Computed values

We ran HSE06 on r2SCAN+rVV10 geometries on a substrate-free Hf0.5Zr0.5O2 film with a thickness of 6 cation layers, cut parallel to the (011) plane of the polar Pca21 crystal (polar axis along c, alternating Hf and Zr planes, 1 OH⁻ adsorbed on the positive surface and 1 H⁺ on the negative surface per 37 Å² cell) (remark: not checked against measurements; sensitive to the arrangement of H) and found that its difference in vacuum energy level, positively poled face minus negatively poled face is 1.25 eV and its shift in bulk-based ionization potential from the bare-slab value (averaged over both surfaces) is -0.13 eV.
We ran LDA on r2SCAN+rVV10 geometries on a substrate-free ZrO2 film with a thickness of 6 cation layers, cut parallel to the (001) plane of the polar Pca21 crystal (polar axis: c, cell area: 27 Å², adsorbed H2O: 3 per face, H⁺ moved from positive to negative face: 1) (remark: not checked against measurements; some molecules are loosely bound and turn easily; sensitive to the arrangement of H) and found that its difference in vacuum energy level, positively poled face minus negatively poled face is 0.89 eV.